compound & space group & case & method & remark & result \\
\hline
CaSc2Pt3 & P4/mmm & - & PBEsol & - & density of states within about 0.2 eV of the Fermi level 0.542 states/eV per atom; shear modulus (Hill average) 36.95 GPa; Young's modulus (Hill average) 99.87 GPa; elastic constant C11 139.5 GPa; elastic constant C12 107.0 GPa; elastic constant C13 88.39 GPa \\
Mo2VSi2 & P4/mbm & - & WC & - & density of states within about 0.2 eV of the Fermi level 0.858 states/eV per atom \\
Zr4NiPtGe2Si2 & Cm & - & HSE06 & - & density of states within about 0.2 eV of the Fermi level 0.358 states/eV per atom \\
Sc5Bi4S & I4/mmm & - & HSE06 & - & density of states within about 0.2 eV of the Fermi level 0.218 states/eV per atom \\
Co2Cu3Pt3 & Pm & - & TASK & - & density of states within about 0.2 eV of the Fermi level 0.642 states/eV per atom; spin polarisation near the Fermi level -53.72 %; largest spin moment on one atom 2.203 μB \\
InGa2B2Bi5 & R3m & - & rVV10 & - & density of states within about 0.2 eV of the Fermi level 0.192 states/eV per atom \\
PtPd3Ni4 & I4/mmm & +3% biaxial strain in (001), no Poisson relaxation & TM & - & density of states within about 0.2 eV of the Fermi level 1.374 states/eV per atom; spin polarisation near the Fermi level -75.07 %; largest spin moment on one atom 0.842 μB \\
Ti6CoPt & I4/mmm & - & MS-PBEl & - & density of states within about 0.2 eV of the Fermi level 1.192 states/eV per atom \\
LaCoAs & I41md & - & LDA & - & density of states within about 0.2 eV of the Fermi level 0.972 states/eV per atom \\
CuBiSb & I4mm & - & r2SCAN+SOC & doubtful & density of states within about 0.2 eV of the Fermi level 0.469 states/eV per atom; mean Fermi velocity 8.428 10⁵ m/s \\
TiPt2Si6 & P-3m1 & - & LAK & - & density of states within about 0.2 eV of the Fermi level 0.374 states/eV per atom \\
NbSnO4 & Cmmm & - & HSE06 & - & density of states within about 0.2 eV of the Fermi level 0.087 states/eV per atom \\
Pb2W2N5 & C2/m & - & PBEsol & - & density of states within about 0.2 eV of the Fermi level 0.367 states/eV per atom \\
Ca2Ni2Al & Immm & - & r2SCAN & - & density of states within about 0.2 eV of the Fermi level 0.478 states/eV per atom \\
UCu2As2 & P-3m1 & - & PBEsol & - & density of states within about 0.2 eV of the Fermi level 0.906 states/eV per atom; spin polarisation near the Fermi level 99.49 %; largest spin moment on one atom 1.831 μB \\
Ir5Au & Cmmm & - & mBEEF & - & density of states within about 0.2 eV of the Fermi level 1.258 states/eV per atom \\
Ca2NiAu3Ga4 & P-4m2 & - & HSE06 & - & density of states within about 0.2 eV of the Fermi level 0.356 states/eV per atom \\
KAl6 & Pm-3m & - & HSE06 & - & density of states within about 0.2 eV of the Fermi level 0.431 states/eV per atom \\
Ba2PbGeO6 & P4/mmm & - & LDA & - & density of states within about 0.2 eV of the Fermi level 0.341 states/eV per atom \\
NbMo4Co & F-43m & - & PBEsol & not the ground state & density of states within about 0.2 eV of the Fermi level 1.605 states/eV per atom; spin polarisation near the Fermi level -22.24 %; shear modulus (Hill average) 56.67 GPa; Young's modulus (Hill average) 155.9 GPa; elastic constant C11 255.9 GPa; elastic constant C12 185.2 GPa \\
cubic NbC & - & +2.25% shear deformation between [110] and [001] & vdW-DF2 & doubtful: the differences between the cells may be largely numerical noise or rounding & density of states within about 0.2 eV of the Fermi level 0.409 states/eV per atom; mean Fermi velocity 7.318 10⁵ m/s \\
Mn2FeSn & P4/mmm & with the lattice vectors of Mn2FeGe & LDA & - & density of states within about 0.2 eV of the Fermi level 0.766 states/eV per atom; mean Fermi velocity 2.788 10⁵ m/s; spin polarisation near the Fermi level 21.38 %; largest spin moment on one atom 1.789 μB; magnetocrystalline anisotropy (positive for an easy axis) 0.023 meV/atom; magnetocrystalline anisotropy per volume (positive for an easy axis) 0.310 MJ/m³ \\
Fe2AsI & R3m & at a pressure of 6 GPa & rev-vdW-DF2 & - & density of states within about 0.2 eV of the Fermi level 0.974 states/eV per atom; mean Fermi velocity 1.669 10⁵ m/s; spin polarisation near the Fermi level 36.57 %; largest spin moment on one atom 1.847 μB \\
Ti4O5 & I4/m & uniaxially strained by +3% along [001] & PBEsol & - & density of states within about 0.2 eV of the Fermi level 0.396 states/eV per atom; energy relative to the unstrained cell 11.87 meV/atom; uniaxial stress, positive in tension 12.45 GPa \\